[r²SCAN] anti-rutile dititanium nitride, substitutional Ce impurity at the Ti site (Ce_Ti), 25% Ce substitution: electronic density of states near the Fermi level (within about 0.4 eV) = 1.033 states/eV per atom
[PBEsol] RuNi₄Al₅ (space group #123): single-crystal elastic constant C33 = 257.6 GPa, single-crystal elastic constant C44 = 121.8 GPa, Poisson's ratio ν_H in the Hill approximation = 0.290, v_L (polycrystal) = 6.769 km/s, transverse wave speed c_T in a polycrystalline solid = 3.679 km/s, Debye temperature Θ_D from the average sound velocity = 532.8 K
[r²SCAN] InGaAl₂B₂Sb₆ (space group #5): ΔE_f = 0.12 eV per atom
[rev-vdW-DF2] Ir5ZnAl4 (space group P4/mmm): electronic density of states near the Fermi level (within about 0.2 eV) = 0.133 states/eV per atom